DFT results

Crystal & Symmetry & System & Method & Remark & Total spin magnetic moment of the cell [Bohr magnetons] & Largest atomic spin magnetic moment [Bohr magnetons] \\
\hline
SiBiTe₃ & - & Sn_Bi defect in a sheet, 1 in 6 & r2SCAN meta-GGA & doubtful & 0.500 & 0.074 \\
hexagonal delafossite ScCuO₂ & - & Cr_Sc defect, 12.5% Cr & r2SCAN meta-GGA & - & 3 & 2.623 \\
clinopyroxene NaFeGe₂O₆ & - & Vac_O⁰ defect (2-fold site), 40-atom cell & r²SCAN+rVV10 & not the ground state & 20 & 4.050 \\
monoclinic In₃Ga₂Al₃P₈ & Pm, no. 6 & Vac_P⁰ defect (site 4 of 8), 32-atom cell & DFT-LDA & doubtful: the moment doesn't fit the electron count, so bands are partly filled on this k-mesh & 0.516 & 0.088 \\
anti-ThCr2Si2-type La₂BiO₂ & - & Ce_La defect, 10% Ce & DFT (PBEsol) & - & 0.084 & 0.081 \\
chalcopyrite copper gallium sulfide & I-42d, no. 122 & Te_Cu defect, 1 in 8 & r²SCAN+rVV10 & - & 1 & 0.222 \\
Mg4STe3 & Pmn21 & Sb substituting for Mg (site 3 of 3), 1 in 16 & DFT-LDA & - & 1 & 0.258 \\
tetragonal Ag₂ZnCl₄ & I-4, no. 82 & Vac_Cl⁰ defect, 35-atom cell & SOGGA11 & - & 1 & 0.137 \\
cubic HfVF₆ & Fm-3m, no. 225 & Cl_F defect, 4.17% Cl & r2SCAN meta-GGA & - & 12 & 2.407 \\
alpha-cristobalite silica & - & Pd_Si defect, 1 in 8 & rVV10 & - & 2.001 & 0.740 \\
orthorhombic In₃AlP₃As & Pmm2, no. 25 & Vac_Al⁰ defect, 32-atom cell & AK13 & doubtful: the moment doesn't fit the electron count, so bands are partly filled on this k-mesh & 2.134 & 0.368 \\
hexagonal BaCdOSe & P6₃mc, no. 186 & In_Cd defect, 1 in 8 & HSE06 hybrid DFT & doubtful & 0.000 & 0.000 \\